First-principles data

HfO2 [Pca2_1, no. 29], complex formed by a C-on-O substitution and a Sc-on-Hf substitution, charge 0, spin 1/2, on the O site with 3 Hf at a mean 2.10 Å, about C1 symmetry, nucleus: Sc with 6 O at 2.05 to 2.31 Å and 1 C at 2.21 Å, part of the defect, 2.21 Å from the atom with the most spin
functional: HSE06
remark: not checked against measurements; this charge is never the stable one; the electron may be partly the host's own
e²qQ/h of ⁴⁵Sc: 24.2 MHz
EFG asymmetry parameter η: 0.77

4H-SiC [P63mc], Sc on Si's site next to a vacancy of C, 4H polytype, charge -2, spin 1/2, on the hexagonal site of C and the quasi-cubic site of Si, about Cs symmetry, nucleus: Sc with 4 C at 2.18 to 2.95 Å, part of the defect and with the most spin
functional: HSE06
remark: not checked against measurements
e²qQ/h of ⁴⁵Sc: -1.91 MHz
EFG asymmetry parameter η: 0.20